GGA-PBEsol predicts that Li substituting for Cu in AgCuIn4 in Cccm (1 in 6) has a substitution energy of -0.6 eV.
GGA-PBEsol gives a gold dopant on an arsenic site in Cu3AsS4 in P-43m, No. 215 (1 in every 4 substituted) a substitution energy of 0.7 eV.
HSE06 hybrid DFT gives a phosphorus dopant on a germanium site in Rb2CdGe in Cmcm, No. 63 (1 in every 8 substituted) (remark: doubtful) a substitution energy of -0.4 eV.
HSE06 hybrid DFT gives Zr substituting for V in Ti2V2GeSi in P4mm (1 in 8) (remark: doubtful: it includes the strain energy of another functional's geometry) a substitution energy of 1.2 eV.
MACE-MPA-0 (machine-learned potential) gives Pt substituting for Rh in MgScRhZn in F-43m (1 in 8) a substitution energy of -0.9 eV.
r2SCAN meta-GGA gives an aluminum dopant on an indium site (site 3 of 3) in Sc3In3Ga2N8 in Pm, No. 6 (1 in every 6 substituted) a substitution energy of -2.8 eV.
HSE06 hybrid DFT predicts that a silver dopant on a palladium site in Pd2In3 in P-3m1, No. 164 (1 in every 12 substituted) has a substitution energy of 1.5 eV.
r2SCAN meta-GGA predicts that Ag substituting for Ni (5-fold site) in Sr2CuNi3Sb4 in C222 (1 in 9) has a substitution energy of 0.5 eV.
PET-OMat-S (machine-learned potential) predicts that a platinum dopant on an iridium site in UIrSi3 in I4mm, No. 107 (1 in every 5 substituted) has a substitution energy of 0.4 eV.
PET-OMat-S (machine-learned potential) gives a tantalum dopant on a tin site in wurtzstannite CZTS (1 in every 4 substituted) a substitution energy of -0.7 eV.
r2SCAN+rVV10 predicts that a tantalum dopant on a cobalt site in β-cobalt aluminide (1 in every 16 substituted) (remark: doubtful: the cells may be in different spin or electronic states, so their differences needn't come from the stated change) has a substitution energy of 2.6 eV.
SG4 gives S substituting for B (10-fold site) in Mo5B3 in Fmmm (1 in 12) a substitution energy of 0.6 eV.
r2SCAN meta-GGA gives an indium dopant on an aluminum site (next to 4 N) in Al5N4As in Cm, No. 8 (1 in every 15 substituted) a substitution energy of 2.9 eV.
SOGGA11 predicts that a cadmium dopant on a silver site (site 1 of 3) in Ag6Cu in I4/mmm, No. 139 (1 in every 30 substituted) has a substitution energy of -0.2 eV.
r2SCAN meta-GGA gives Cl substituting for S in SnSSe in P63mc (1 in 8) (remark: doubtful: it includes the strain energy of another functional's geometry) a substitution energy of -0.3 eV.
HSE06 hybrid DFT gives a niobium dopant on a silicon site in trichromium silicide in Pm-3n, No. 223 (1 in every 8 substituted) a substitution energy of 3.3 eV.